DFT results

crystal & space group & system & functional & remark & substitution energy [eV] \\
\hline
D019 InTi₃ & P6₃/mmc & indium-site lead (Pb_In), sublattice concentration 1/6 & HSE & - & 0.2 \\
monoclinic CuYMg & C2/m & magnesium-site silver (Ag_Mg), sublattice concentration 1/12 & r²SCAN & - & -0.2 \\
orthorhombic Al₆Mn & Cmcm & manganese-site tungsten (W_Mn), sublattice concentration 1/4 & optB88-vdW & doubtful: it includes the strain energy of another functional's geometry & 0.9 \\
RhInBi & F-43m & Ir substituting for Rh, 1 in 8 & DFT-LDA & doubtful: it includes the strain energy of another functional's geometry & 0.5 \\
tungstenite (tungsten disulfide) & P6₃/mmc & tungsten-site tellurium (Te_W), sublattice concentration 1/8 & PET-OMat-S+D3(BJ) (machine-learned potential) & - & 5.9 \\
SrScPO & Pmc21 & N substituting for O, 1 in 8 & GAM & doubtful: it includes the strain energy of another functional's geometry & 4.8 \\
hexagonal Hf₅Si₃ & P6₃/mcm & silicon-site lead (Pb_Si), sublattice concentration 1/12 & AM05 & doubtful: it includes the strain energy of another functional's geometry & 2.5 \\
monoclinic PbIn₂ThTe₄ & P2/m & indium-site zinc (Zn_In) (site 1 of 2), sublattice concentration 1/8 & r²SCAN & - & 1.4 \\
RbKCuAs & P21/m & Ca substituting for Rb, 1 in 8 & GGA-PBEsol & - & 0.4 \\
CaLaRu2Sn2 & P4mm & Bi substituting for Sn (site 2 of 2), 1 in 8 & r²SCAN & - & 0.3 \\
In2AlAs3 & P1 & Ga substituting for In (site 1 of 4), 1 in 12 & GGA-PBEsol & - & -0.3 \\
Zr2VCN2 & P3m1 & Mn substituting for V, 1 in 4 & GGA-PBEsol & - & 1.6 \\